Computed values

originally adsorbate-free amorphous Al2O3 following an uptake of 14.4 HCl per nm², 1.11 nm² cell; r2SCAN+rVV10 (remark: a rebuilt layer, which a real surface needn't reach; one patch of a glass that a learned potential made); number of broken back bonds in the cell 13
(0001) surface of ruthenium with a quarter monolayer of oxygen in a (2×2) array of hcp hollows, following uptake of 4.0 chlorine atoms per square nanometer, 1.01 nm² cell; r2SCAN+rVV10 (remark: a rebuilt layer, which a real surface needn't reach); number of broken back bonds in the cell 4
fluorinated wurtzite-phase ZnO(10-10) in a rearranged configuration carrying F, with O atoms replaced at an areal density of 0.7 nm⁻², each by 2 F, 1.34 nm² cell; r2SCAN+rVV10 (remark: a rebuilt layer, which a real surface needn't reach); number of broken back bonds in the cell 5
hydroxylated hexagonal La2O3(0001) (rearranged, surface OH) with 6.7 HCl/nm² adsorbed, 1.20 nm² cell; r2SCAN+rVV10 (remark: a rebuilt layer, which a real surface needn't reach); number of broken back bonds in the cell 22
clean Al(111) surface after uptake of 10.9 Br atoms/nm², 0.83 nm² cell; r2SCAN+rVV10 (remark: a rebuilt layer, which a real surface needn't reach); number of broken back bonds in the cell 17
initially bare amorphous InGaZnO4, after adsorbing 6.0 HBr per nm², 1.16 nm² cell; r2SCAN+rVV10 (remark: a rebuilt layer, which a real surface needn't reach; one patch of a glass that a learned potential made); number of broken back bonds in the cell 10
AlN(10-10), with one OH on each top Al and one H on each top N, after adsorbing 1.1 HF per nm², 0.93 nm² cell; r2SCAN+rVV10 (remark: a rebuilt layer, which a real surface needn't reach; the starting surface has a lower form); number of broken back bonds in the cell 6
Si(111), with one Cl on each top Si atom, after adsorbing 3.5 Cl per nm², 1.15 nm² cell; r2SCAN+rVV10 (remark: a rebuilt layer, which a real surface needn't reach); number of broken back bonds in the cell 3
pristine InP(110) after adsorption of 8.2 HCl/nm², 1.47 nm² cell; r2SCAN+rVV10 (remark: a rebuilt layer, which a real surface needn't reach); number of broken back bonds in the cell 8
pristine monoclinic HfO2(-111) slab after swapping 5.3 O atoms per nm² for 2 F atoms each, 1.31 nm² cell; r2SCAN+rVV10; number of broken back bonds in the cell 0.0
initially bare Si0.5Ge0.5(100), with buckled dimers (p(2×2)), after adsorbing 1.6 Br per nm², 1.23 nm² cell; r2SCAN+rVV10 (remark: one random arrangement of the alloy); number of broken back bonds in the cell 0.0
initially bare rutile TiO2(110), after replacing 2.6 O per nm² by 2 Br each, 1.15 nm² cell; r2SCAN+rVV10 (remark: a rebuilt layer, which a real surface needn't reach; sensitive to the slab's thickness); number of broken back bonds in the cell 1
4H-SiC(0001), with one H on each top Si atom, after adsorbing 12.2 H per nm², 0.98 nm² cell; r2SCAN+rVV10 (remark: a rebuilt layer, which a real surface needn't reach; on the hexagonally stacked one of this polytype's two terraces); number of broken back bonds in the cell 9
initially bare Cu(100), after adsorbing 3.9 N per nm², 1.01 nm² cell; r2SCAN+rVV10; number of broken back bonds in the cell 0.0
HBr/In2O3(111) (bixbyite phase, coverage 5.1 nm⁻², clean starting surface), 1.78 nm² cell; r2SCAN+rVV10 (remark: a rebuilt layer, which a real surface needn't reach); number of broken back bonds in the cell 4
clean Ir(100) surface after uptake of 0.9 H atoms/nm², 1.18 nm² cell; r2SCAN+rVV10; number of broken back bonds in the cell 0.0